[r2SCAN] zinc-blende ZnS in F4̄3m, Bi_S defect: shortest Bi–Zn separation, defect charge +2 = 2.83 Å, Bi off-site displacement, q = +2 = 0.02 Å